Computed values

single N adatom on the W(100) surface by transition-state theory on PBEsol with r²SCAN+rVV10's prefactor (remark: the same calculation in r2SCAN+rVV10 missed its lab check on barriers; probably depends on the cell's size) → surface-diffusion hop rate per path, lowest-barrier direction, 25 °C 0.0081 s⁻¹, surface-diffusion hop rate per path, lowest-barrier direction, 100 °C 7.9 s⁻¹, surface-diffusion hop rate per path, lowest-barrier direction, 250 °C 20000 s⁻¹, surface-diffusion hop rate per path, lowest-barrier direction, 400 °C 1.5e+06 s⁻¹
single Cr atom adsorbed on the bare (-111) surface of monoclinic ZrO<sub>2</sub> by transition-state theory on rev-vdW-DF2 with r²SCAN+rVV10's prefactor (remark: the same calculation in r2SCAN+rVV10 missed its lab check on barriers; assumes that the spin changes freely along the path) → surface-diffusion hop rate per path, lowest-barrier direction, 25 °C 0.092 s⁻¹, surface-diffusion hop rate per path, lowest-barrier direction, 100 °C 81 s⁻¹, surface-diffusion hop rate per path, lowest-barrier direction, 250 °C 190000 s⁻¹, surface-diffusion hop rate per path, lowest-barrier direction, 400 °C 1.4e+07 s⁻¹
single S adatom on the Re(0001) surface by transition-state theory on PBEsol with r²SCAN+rVV10's prefactor (remark: the same calculation in r2SCAN+rVV10 missed its lab check on barriers) → surface-diffusion hop rate per path, lowest-barrier direction, 25 °C 4600 s⁻¹, surface-diffusion hop rate per path, lowest-barrier direction, 100 °C 310000 s⁻¹, surface-diffusion hop rate per path, lowest-barrier direction, 250 °C 3.8e+07 s⁻¹, surface-diffusion hop rate per path, lowest-barrier direction, 400 °C 5.4e+08 s⁻¹
single Na adatom on the Al(100) surface by transition-state theory on PBEsol with r²SCAN+rVV10's prefactor (remark: the same calculation in r2SCAN+rVV10 missed its lab check on barriers; only a scale, as the barrier is under 3 kT) → surface-diffusion hop rate per path, lowest-barrier direction, 250 °C 1.2e+11 s⁻¹, surface-diffusion hop rate per path, lowest-barrier direction, 400 °C 2.3e+11 s⁻¹
single W adatom on the Cu(111) surface whose outermost layer is one-quarter Pt by transition-state theory on r²SCAN+rVV10 (remark: not checked against measurements; the adatom is metastable, as it's lower once it enters or rearranges the surface; the added element's arrangement is assumed) → surface-diffusion hop rate per path, lowest-barrier direction, 25 °C 6.8e+08 s⁻¹, surface-diffusion hop rate per path, lowest-barrier direction, 100 °C 3.2e+09 s⁻¹, surface-diffusion hop rate per path, lowest-barrier direction, 250 °C 1.8e+10 s⁻¹, surface-diffusion hop rate per path, lowest-barrier direction, 400 °C 4.9e+10 s⁻¹
a single Mn adatom on Ir(111) under 1.5% of biaxial tension by transition-state theory on RPBE with r²SCAN+rVV10's prefactor (remark: not checked against measurements) → surface-diffusion hop rate per path, lowest-barrier direction, 25 °C 1.2e+09 s⁻¹, surface-diffusion hop rate per path, lowest-barrier direction, 100 °C 5.5e+09 s⁻¹, surface-diffusion hop rate per path, lowest-barrier direction, 250 °C 3.2e+10 s⁻¹, surface-diffusion hop rate per path, lowest-barrier direction, 400 °C 8.5e+10 s⁻¹
a single Cu adatom on two layers of pseudomorphic Ti on Ta(110) by transition-state theory on PBEsol (remark: not checked against measurements; the added element's arrangement is assumed) → surface-diffusion hop rate per path, lowest-barrier direction, 25 °C 1.3e+08 s⁻¹, surface-diffusion hop rate per path, lowest-barrier direction, 100 °C 8.6e+08 s⁻¹
isolated Na adatom on a 1T-ZrS<sub>2</sub> monolayer by transition-state theory on rev-vdW-DF2 with r²SCAN+rVV10's prefactor (remark: the same calculation in r2SCAN+rVV10 missed its lab check on barriers) → surface-diffusion hop rate per path, lowest-barrier direction, 25 °C 2e+10 s⁻¹, surface-diffusion hop rate per path, lowest-barrier direction, 100 °C 5.4e+10 s⁻¹
a single Au adatom on Co(0001) under 1.5% of biaxial tension by transition-state theory on r²SCAN+rVV10 with RPBE's prefactor (remark: not checked against measurements) → surface-diffusion hop rate per path, lowest-barrier direction, 25 °C 1.7e+10 s⁻¹, surface-diffusion hop rate per path, lowest-barrier direction, 100 °C 3.8e+10 s⁻¹
Mn/ML-WSe<sub>2</sub> (single adatom) at 1.5% biaxial tension by transition-state theory on r²SCAN+rVV10 (remark: this method missed its lab check on barriers; only a scale, as the barrier is under 3 kT) → surface-diffusion hop rate per path, lowest-barrier direction, 400 °C 3.3e+11 s⁻¹
single Cl atom adsorbed on monolayer WS<sub>2</sub> by transition-state theory on r²SCAN+rVV10 (remark: this method missed its lab check on barriers; the prefactor is assumed, and may be tenfold off) → surface-diffusion hop rate per path, lowest-barrier direction, 25 °C 9.4e+08 s⁻¹, surface-diffusion hop rate per path, lowest-barrier direction, 100 °C 6.9e+09 s⁻¹, surface-diffusion hop rate per path, lowest-barrier direction, 250 °C 7.2e+10 s⁻¹, surface-diffusion hop rate per path, lowest-barrier direction, 400 °C 2.9e+11 s⁻¹
a single Co adatom on two layers of pseudomorphic Pd on Mo(110) by transition-state theory on RPBE with r²SCAN+rVV10's prefactor (remark: not checked against measurements; probably depends on the cell's size; the added element's arrangement is assumed) → surface-diffusion hop rate per path, lowest-barrier direction, 25 °C 160 s⁻¹, surface-diffusion hop rate per path, lowest-barrier direction, 100 °C 20000 s⁻¹, surface-diffusion hop rate per path, lowest-barrier direction, 250 °C 4.7e+06 s⁻¹, surface-diffusion hop rate per path, lowest-barrier direction, 400 °C 9.7e+07 s⁻¹
single Zn adatom on the Pd(111) surface by transition-state theory on r²SCAN+rVV10 with PBEsol's prefactor (remark: this method missed its lab check on barriers; the slab's magnetism may be an artefact; only a scale, as the barrier is under 3 kT) → surface-diffusion hop rate per path, lowest-barrier direction, 250 °C 1.2e+11 s⁻¹, surface-diffusion hop rate per path, lowest-barrier direction, 400 °C 2.3e+11 s⁻¹
a single Ni adatom on monolayer h-BN under 3% of biaxial tension by transition-state theory on rev-vdW-DF2 with r²SCAN+rVV10's prefactor (remark: the same calculation in r2SCAN+rVV10 missed its lab check on barriers) → surface-diffusion hop rate per path, lowest-barrier direction, 25 °C 1.1e+06 s⁻¹, surface-diffusion hop rate per path, lowest-barrier direction, 100 °C 2.2e+07 s⁻¹, surface-diffusion hop rate per path, lowest-barrier direction, 250 °C 6.2e+08 s⁻¹, surface-diffusion hop rate per path, lowest-barrier direction, 400 °C 4e+09 s⁻¹
a single O adatom on Ag(100) by transition-state theory on r²SCAN+rVV10 (remark: this method missed its lab check on barriers) → surface-diffusion hop rate per path, lowest-barrier direction, 25 °C 0.0018 s⁻¹, surface-diffusion hop rate per path, lowest-barrier direction, 100 °C 2.2 s⁻¹, surface-diffusion hop rate per path, lowest-barrier direction, 250 °C 7400 s⁻¹, surface-diffusion hop rate per path, lowest-barrier direction, 400 °C 660000 s⁻¹
Co/Rh(111) (single adatom, 1.5% biaxial compression) by transition-state theory on RPBE with PBEsol's prefactor (remark: not checked against measurements) → surface-diffusion hop rate per path, lowest-barrier direction, 25 °C 1.2e+10 s⁻¹, surface-diffusion hop rate per path, lowest-barrier direction, 100 °C 3.6e+10 s⁻¹, surface-diffusion hop rate per path, lowest-barrier direction, 250 °C 1.2e+11 s⁻¹